Calculated properties

* thermal ALD of Ru on Ru(10-11) from Ru(tmm)(CO)3, then H2O, doses: 10 Pa for 2 s then 100 Pa for 10 s, with 5 s purges, tmm: trimethylenemethane: a mean-field microkinetic model on RPBE//rev-vdW-DF2 (worse than guessing on published processes) (remark: this model missed its lab check; the model has no sink for the precursor's carbon, so any that stays limits growth; self-limited growth) net Ru deposition per ALD cycle at 400 °C 1.2 atoms/nm²